Simulation summary

Task: estimate the transition-state theory on optB88-vdW//r²SCAN+rVV10 result for the reaction O-H* + Ir(MeCp)(chd) → O-Ir(MeCp)(chd·H)* (Ir(MeCp)(chd) = (1,3-cyclohexadiene)(methylcyclopentadienyl)iridium) on methylated amorphous SiO2 (a model of SiOCH), with 2.8 Si-CH3 and 1.4 OH per nm² (1.45 nm² cell, gas at 10 Pa) (remark: r2SCAN+rVV10 missed its lab check on sticking probabilities; one patch of a glass that a learned potential made; the slab may have a lower form).
Answer: Arrhenius activation energy of the reaction from the adsorbed state (250 °C) 1.23 eV, log10 of the rate constant of the reaction from the adsorbed state in s⁻¹ (250 °C) -0.5, log10 of the reverse rate constant in s⁻¹ (250 °C) 2.8 and log10 of the forward rate per site in s⁻¹, ignoring the reverse reaction (250 °C) -5.9

Q: What does transition-state theory on r²SCAN+rVV10 give for the reaction C12H28NSi* + H2O → SiMe2(nOct)(NMe2) + OH* at a full inhibitor layer of (dimethylamino)dimethyl(octyl)silane (bound by SiMe2(nOct)(NMe2) → SiC12H28N* + ½ H2; 1.3 per nm²) on clean Cu(111) surface (1.48 nm² periodic slab, gas held at 10 Pa) (remark: this method missed its lab check on layers' densities and losses; crowded by its periodic images)?
A: The Arrhenius activation energy of the reaction from the adsorbed state (250 °C) is 0.90 eV, the log10 of the prefactor of the reaction from the adsorbed state in s⁻¹ (250 °C) is 11.2, the log10 of the rate constant of the reaction from the adsorbed state in s⁻¹ (250 °C) is 2.5, the log10 of the reverse rate constant in s⁻¹ (250 °C) is 0.0 and the log10 of the reaction probability per collision (250 °C) is -9.1.

Task: estimate the transition-state theory on optB88-vdW//r²SCAN+rVV10 result for the reaction MoO2Cl2 → MoO2Cl* + Cl* at a full inhibitor layer of pyridine (bound by pyridine → C5H4N* + ½ H2; 5.2 per nm²), less one molecule per cell, on uncovered cubic TaN(100) in a distorted form (1.54 nm² periodic slab, gas held at 10 Pa) (remark: not checked against measurements; a lower path may exist; from a constrained structure, not a true saddle; its electronic state is in doubt; the ideal slab's distortion is peculiar to this cell; the top may be a constrained point on the way into the layer; with estimated vibrations).
Answer: Arrhenius activation energy of the reaction from the adsorbed state (400 °C) 2.34 eV, log10 of the rate constant of the reaction from the adsorbed state in s⁻¹ (400 °C) -2.0, log10 of the reverse rate constant in s⁻¹ (400 °C) 1.0 and log10 of the forward rate per site in s⁻¹, ignoring the reverse reaction (400 °C) -2.0

Q: What does transition-state theory on optB88-vdW//r²SCAN+rVV10 give for the reaction Ru(chd)(CO)2* + H2 → Ru(chd)(CO)2(H2) (which leaves the surface) on β-Si3N4(0001) with 6.0 OH and 6.0 NH per nm², carrying the product of Ru(chd)(CO)3 → Ru(chd)(CO)2* + CO (1.50 nm² periodic slab, gas held at 10 Pa) (remark: not checked against measurements; the reference surface relaxed to a lower form; the slab has a lower form)?
A: The Arrhenius activation energy of the reaction from the adsorbed state (250 °C) is 0.44 eV, the log10 of the rate constant of the reaction from the adsorbed state in s⁻¹ (250 °C) is 8.2, the log10 of the reverse rate constant in s⁻¹ (250 °C) is 9.5, the Arrhenius activation energy of desorption of the gaseous product (250 °C) is 0.54 eV, the log10 of the rate constant of desorption of the gaseous product in s⁻¹ (250 °C) is 12.5 and the log10 of the reaction probability per collision (250 °C) is -4.7.

Task: estimate the transition-state theory on HSE06-D3(BJ)//r²SCAN+rVV10 result for the reaction Mo(C6H6)2 → C12H11Mo* + H* (by C-H scission, and then H2O leaves to the gas, taking the surface's OH with it) on amorphous MoO3 surface bearing 4.1 OH groups per square nanometer, a model of the native oxide on Mo metal (1.46 nm² periodic slab, gas held at 10 Pa) (remark: r2SCAN+rVV10 missed its lab check on sticking probabilities; a higher saddle may lie on the way; a lower path may exist; a structure isn't fully relaxed; its electronic state is in doubt; one patch of a glass that a learned potential made; other bonds change too; the path was followed in a higher electronic state).
Answer: Arrhenius activation energy of the reaction from the adsorbed state (250 °C) 0.46 eV, log10 of the rate constant of the reaction from the adsorbed state in s⁻¹ (250 °C) 11.0 and log10 of the reaction probability per collision (250 °C) 0.0

Task: estimate the transition-state theory on r²SCAN+rVV10 result for the reaction C5H4N* + H2 → pyridine + H* at a full inhibitor layer of pyridine (bound by pyridine → C5H4N* + ½ H2; 4.2 per nm²) on clean Pt(111) surface (1.67 nm² periodic slab, gas held at 10 Pa) (remark: this method missed its lab check on layers' densities and losses).
Answer: Arrhenius activation energy of the reaction from the adsorbed state (250 °C) 0.36 eV, log10 of the prefactor of the reaction from the adsorbed state in s⁻¹ (250 °C) 10.9, log10 of the rate constant of the reaction from the adsorbed state in s⁻¹ (250 °C) 7.4, log10 of the reverse rate constant in s⁻¹ (250 °C) 6.9, Arrhenius activation energy of desorption of the gaseous product (250 °C) 1.04 eV and log10 of the prefactor of desorption of the gaseous product in s⁻¹ (250 °C) 17.2

Task: estimate the transition-state theory on HSE06-D3(BJ)//r²SCAN+rVV10 result for the reaction O-H* + SiH3Cl → O-SiH3* + HCl on a-HfO2 slab with 6.7 surface OH per nm² (1.19 nm² periodic slab, gas held at 10 Pa) (remark: r2SCAN+rVV10 missed its lab check on sticking probabilities; a lower path may exist; one patch of a glass that a learned potential made; other bonds change too).
Answer: Arrhenius activation energy of the reaction from the adsorbed state (250 °C) 1.04 eV, log10 of the rate constant of the reaction from the adsorbed state in s⁻¹ (250 °C) 3.2, log10 of the reverse rate constant in s⁻¹ (250 °C) 4.0 and log10 of the reaction probability per collision (250 °C) -7.0

Task: estimate the transition-state theory on rev-vdW-DF2//r²SCAN+rVV10 result for the reaction O-H* + Ru(tmm)(CO)3 → O-Ru(CO)3(tmm·H)* (Ru(tmm)(CO)3 = tricarbonyl(trimethylenemethane)ruthenium) on Si(100)-2×1 fully covered by H–Si–Si–OH dimers with the same orientation along the row (1.18 nm² periodic slab, gas held at 10 Pa) (remark: this method missed its lab check on sticking probabilities).
Answer: Arrhenius activation energy of the reaction from the adsorbed state (250 °C) 0.92 eV, log10 of the rate constant of the reaction from the adsorbed state in s⁻¹ (250 °C) 3.3, log10 of the reverse rate constant in s⁻¹ (250 °C) 4.3 and log10 of the forward rate per site in s⁻¹, ignoring the reverse reaction (250 °C) -6.0

Task: estimate the transition-state theory on optB88-vdW//r²SCAN+rVV10 result for the reaction Ru(tmm)(CO)3 → Ru(tmm)(CO)2* + CO (Ru(tmm)(CO)3 = tricarbonyl(trimethylenemethane)ruthenium) at a full inhibitor layer of (dimethylamino)trimethylsilane (bound by SiMe3(NMe2) + H* → SiC3H9* + C2H7N; 2.3 per nm²), less one molecule per cell, on hydroxylated rutile-type SnO2(110) with 4.7 μ1-OH and 4.7 μ2-OH per nm² (1.29 nm² periodic slab, gas held at 10 Pa) (remark: not checked against measurements; an unconfirmed saddle; sensitive to the slab's thickness; with estimated vibrations).
Answer: Arrhenius activation energy of the reaction from the adsorbed state (250 °C) 1.63 eV, log10 of the rate constant of the reaction from the adsorbed state in s⁻¹ (250 °C) -1.8, log10 of the reverse rate constant in s⁻¹ (250 °C) 10.6 and log10 of the reaction probability per collision (250 °C) -11.9

Q: What does transition-state theory on optB88-vdW//r²SCAN+rVV10 give for the reaction butanal → butanal* (bound by its C and its O, with one of the surface's OH pulled off it and onto the C in the product's settled form) on a-Al2O3 slab with 7.2 surface OH per nm² (1.11 nm² periodic slab, gas held at 10 Pa) (remark: r2SCAN+rVV10 missed its lab check on sticking probabilities; includes a surface proton's move; one patch of a glass that a learned potential made; the slab has a lower form)?
A: The Arrhenius activation energy of the reaction from the adsorbed state (250 °C) is 1.41 eV, the log10 of the rate constant of the reaction from the adsorbed state in s⁻¹ (250 °C) is -1.9 and the log10 of the forward rate per site in s⁻¹, ignoring the reverse reaction (250 °C) is -5.2.

Q: What does transition-state theory on HSE06-D3(BJ)//r²SCAN+rVV10 give for the reaction Ru(acac)2(CO)2 → Ru(acac)(CO)2* + acac* (Ru(acac)2(CO)2 = bis(acetylacetonato)dicarbonylruthenium) on wurtzite CoO(0001) with 5.7 bridging OH per nm² (a model of native cobalt oxide) (1.40 nm² periodic slab, gas held at 10 Pa) (remark: r2SCAN+rVV10 missed its lab check on sticking probabilities; a lower path may exist; a lower, reacted state exists)?
A: The Arrhenius activation energy of the reaction from the adsorbed state (250 °C) is 1.10 eV, the log10 of the rate constant of the reaction from the adsorbed state in s⁻¹ (250 °C) is 1.0, the log10 of the reverse rate constant in s⁻¹ (250 °C) is -0.8 and the log10 of the forward rate per site in s⁻¹, ignoring the reverse reaction (250 °C) is -4.7.

Q: What does transition-state theory on HSE06-D3(BJ)//r²SCAN+rVV10 give for the reaction O-H* + MoO2Cl2 → O-MoO2Cl* + HCl at a full inhibitor layer of (dimethylamino)trimethylsilane (bound by SiMe3(NMe2) + H* → SiC3H9* + C2H7N; 3.3 per nm²), less one molecule per cell, on Si0.5Ge0.5(100), with OH on each dimer's Si and H on its Ge, on alternate sides of the row (1.22 nm² cell, gas at 10 Pa) (remark: not checked against measurements; one random arrangement of the alloy; with estimated vibrations)?
A: The Arrhenius activation energy of the reaction from the adsorbed state (400 °C) is 0.74 eV, the log10 of the rate constant of the reaction from the adsorbed state in s⁻¹ (400 °C) is 7.7, the log10 of the reverse rate constant in s⁻¹ (400 °C) is 10.6 and the log10 of the reaction probability per collision (400 °C) is -3.2.